Calculated properties

According to harmonic transition-state theory on RPBE//rev-vdW-DF2, the Ir(CHD)* → Ir* + CHD* step on Ir(211) (chd: 1,3-cyclohexadiene) (remark: the barrier may be too low, as DFT didn't follow the whole path; the barrier may be far too high, as the path may not begin at the reactant's lowest pose; the saddle is mainly another motion than the bond's breaking) has a log10 of the forward rate constant in s⁻¹ (200 °C) of 2.0, a log10 of the forward rate constant in s⁻¹ (300 °C) of 3.9, a log10 of the forward rate constant in s⁻¹ (400 °C) of 5.2 and a log10 of the backward rate constant in s⁻¹ (300 °C, per site at unit coverages) of 2.2.
At the optB86b-vdW level, a 5-layer MoS2 stack with AbA BcB CbC BcB CbC stacking (site letters run upward through the stack, cations lowercase and anions uppercase) (remark: not checked against measurements; this method probably binds layers somewhat too strongly) shows an interlayer binding energy (per interface) of 25.31 meV/Å².
According to DD-PBE0 on HSE06 geometries, hafnium-site barium paired with hafnium-site titanium in baddeleyite-type HfO2 (charge -1, spin 1/2, about C1 symmetry, nucleus: Ti with 6 O at 1.85 to 2.18 Å, part of the defect, 2.97 Å from the atom with the most spin) (remark: this charge is never the stable one) has a net spin on the atom (in its Voronoi cell) of -0.005 electrons.
According to CCSD(T)//ωB97X-D3(BJ), the loss of C2H4 from Pt(C2H4)(CO)2 to give Pt(CO)2 in the gas phase (remark: not checked against measurements) has a bond dissociation energy at 0 K of 1.01 eV.
At the ωB97X-D3(BJ) level, the homogeneous gas reaction in which PtCl2(CO)2 oxidatively adds H2S to afford PtH(SH)Cl2(CO)2 shows an activation entropy at 298 K and 1 bar (from separated reactants, singlet path) of -142.0 J/(mol K) and a zero-point contribution to the activation enthalpy (from separated reactants, singlet path) of 0.2 kJ/mol.
According to r2SCAN, an O atom (of a hydroxyl; neighbours Zn at 1.98 Å (which has 4 O), Zn at 2.00 Å (4 O), In at 2.20 Å (5 O); H at 1.007 Å; 1.01 Å from the defect) at interstitial H (charge +1; as a hydroxyl; nearest metals Zn at 2.4 Å, Zn at 2.4 Å, In at 2.6 Å, Ga at 2.7 Å and In at 2.9 Å) in amorphous oxide with a metal composition of In:Ga:Zn = 5:1:6 (remark: not checked against measurements; a learned potential made the glass; without the cell's charged background, about 0.2 eV higher per unit of positive charge; with the core hole its sign may differ) has an initial-state O 1s binding-energy shift (relative to its element's mean in the defect-free film) of 1.30 eV and an initial-state O 1s binding-energy shift (relative to the same atom without the defect) of 1.73 eV.
At the ωB97M-V//ωB97X-D3(BJ) level, the gas-phase dissociative ionization e⁻ + CoCp(CO)(OH2) → CoCp(OH2) + CO⁺ + 2 e⁻ (remark: not checked against measurements; a ground state's spin is unsure) shows a thermochemical threshold energy at 0 K of 15.46 eV.
At the r2SCAN level, a Zn atom (bonded to 4 O; 3.92 Å from the defect) at an O vacancy holding one H (charge -1; as H on metal; the missing O was bonded to 1 Ga and 3 Zn; nearest metals Zn at 1.8 Å, Zn at 1.9 Å, Ga at 2.3 Å, Zn at 2.4 Å and Zn at 3.3 Å) in amorphous Ga-Zn-O with Ga:Zn = 1:2 (remark: such values missed their lab check; a learned potential made the glass; metals trap two of the electrons, and in HSE06 such forms are almost never as stable as charge +1; includes a lasting rearrangement of the glass) shows a quadrupole coupling C_Q of ⁶⁷Zn of -29.0 MHz and a field-gradient asymmetry η of 0.72.